With optB88-vdW//rev-vdW-DF2, we obtain for the dissociation step *Ir(C2H5)(CO)3 → *Ir(CO)3 + *C2H5 on the (111) facet of Ir (remark: this method puts whole depositions too far uphill; a ligand is bound by another atom than usual) a reaction energy with each species adsorbed separately of -0.14 eV.
Calculations on the reaction Hf(NMe2)4 → HfC8H24N4(H)* (in which the surface's O-H bond parts, with what it took from the surface in brackets; Hf(NMe2)4 = tetrakis(dimethylamido)hafnium) at a full inhibitor layer of ethanethiol (bound by EtSH + OH* → C2H5S* + H2O; 3.3 per nm²), less one molecule per cell, on a-HfO2 with a surface OH coverage of 6.7 per nm² (1.19 nm² surface unit cell) with HSE06-D3(BJ)//r2SCAN+rVV10 (remark: not checked against measurements; one patch of a glass that a learned potential made) yield an E(adsorbed products) − E(separated reactants) of -2.10 eV.
With r2SCAN on r2SCAN+rVV10 geometries, we obtain for the reaction In-O + HF → In-F + H-O of one molecule with one In-O bond in In2O3 (amorphous) (single representative site, r(In–O) = 2.18 Å, 6 O on the attacked In, 4 In on the leaving O, angles to the bond 102°/104°/128°) (remark: the same calculation in r2SCAN+rVV10 missed its lab check on reaction energies; a learned potential made the glass; other bonds change too; the search is unsure in glasses with a metal; the molecule falls apart with no barrier) a ΔE_r with respect to the isolated gas molecule and the empty glass host (exothermic if < 0) of 0.12 eV.
Calculations on the surface reaction MoO2F_ads → MoOF_ads + O_ads on single-crystal Mo(110) with rev-vdW-DF2 (remark: this method puts whole depositions too far uphill) yield a reaction energy with each species adsorbed separately of -0.43 eV.
With r2SCAN+rVV10, we obtain for the reaction GeH4(g) → GeH3* + H* (dissociative adsorption; GeH3 goes to the Ge atom and H to the Si atom) at neighbouring atoms of two dimers in one row (bare Si and bare Ge) on clean Si(001)-2×1 (2.36 nm² cell) (remark: not checked against measurements; a state with two lone dangling bonds may have a lower, spin-polarized form) a reaction energy ΔE, separated reactants → product of -1.95 eV.
Calculations on SiI(ads) + H(ads) → HI(ads) + Si(ads) on Si-terminated NiSi2(111) with rev-vdW-DF2 (remark: not checked against measurements) yield a reaction energy with each species adsorbed separately of 0.98 eV.
Calculations on the dissociation step *CCCCC → *CCCC + *C on the (110) facet of NiAl terminated by both Al and Ni with RPBE//rev-vdW-DF2 (remark: not checked against measurements) yield a reaction energy with each species adsorbed separately of 0.58 eV.
With optB88-vdW//rev-vdW-DF2, we obtain for the decomposition of adsorbed cyclo[C(CH2)CCHCHCH] into the adsorbates cyclo[C(CH2)CCCHCH] and H on ScSi(010) terminated by Sc and Si (unit cell with c < a < b) (remark: not checked against measurements) a reaction energy with each species adsorbed separately of 0.20 eV.